Computed values

LDA on r2SCAN+rVV10 geometries gives the Pt(111)/wz-Al0.67Sc0.33N(0001)/Pt(111) heterostructure under short-circuit conditions (8 cation planes thick, ordered alloy with zigzag chains of the rarer cation, fcc Pt strained to fit the film, abrupt single-domain model, with Hf in place of all the outermost cations at its top interface, polarized toward the top interface) (remark: the same calculation in HSE06 missed its lab check) an electron barrier (interface that the polarization points away from) of 1.26 eV, an electron barrier (interface that the polarization points toward) of 0.70 eV, a hole barrier (interface that the polarization points away from) of 1.24 eV and a hole barrier (interface that the polarization points toward) of 1.79 eV.